Calculated properties

B₂BeO₆Sn in R3̄ / r²SCAN / ρ 4.81 g cm⁻³ / ΔE vs. competing phases 163 meV atom⁻¹ / cohesive energy (E_coh) 5.94 eV/atom
MoNiPt in Pmmn / r²SCAN / ρ 14.12 g cm⁻³ / cohesive energy (E_coh) 5.52 eV/atom / electronic DOS g(E_F) 0.64 per eV per atom